First-principles data

When Tl<sub>3</sub>V<sub>2</sub>CrO<sub>6</sub> in C2/m, #12 is calculated with r2SCAN, the net magnetization is 0.56 μB per atom.

We ran EAM (force field) on Mg2Au3Ag4 in C2/m and found that its volume is 17.8 Å³ per atom.

We ran evGW0@PBEsol on ordered W<sub>0.75</sub>Mo<sub>0.25</sub>O<sub>3</sub> in I4mm, #107 (+2% biaxial strain in the (110) plane, other dimensions held) and found that its calculated E<sub>g</sub>^dir is 1.355 eV.

We ran PBEsol on EuPtAl2 in R3m and found that its lowest zone-center optical phonon frequency (negative if imaginary) is 84.84 cm⁻¹.

When RuNi<sub>3</sub>Cu<sub>3</sub> in I4mm, #107 is calculated with PBEsol, the density of states N(E) averaged over approximately E<sub>F</sub> ± 0.2 eV is 1.094 states/eV per atom, the spin polarization around the Fermi energy is -45.03 % and the largest atomic spin magnetic moment is 0.563 Bohr magnetons.

When Al<sub>7</sub>P<sub>4</sub>Sb<sub>3</sub> in R3, #146 (-3% biaxial strain in the (11-20) plane) is calculated with PET-OMat-S (machine-learned potential), the volume is 23.4 Å³ per atom.

When KNiO<sub>6</sub>I in P312, #149 is calculated with SCAN, the calculated E<sub>g</sub>^dir is 1.917 eV.

We ran r2SCAN on ThSeF<sub>2</sub> in Pmmn, #59 and found that its orientationally averaged effective hole mass (harmonic average) is 0.520 m₀, its Hill-averaged shear modulus G<sub>H</sub> is 46.63 GPa, its aggregate Young's modulus Y (VRH) is 123.2 GPa, its Poisson's ratio (Voigt–Reuss–Hill average) is 0.321 and its longitudinal wave velocity of the polycrystalline aggregate is 4.598 km s⁻¹.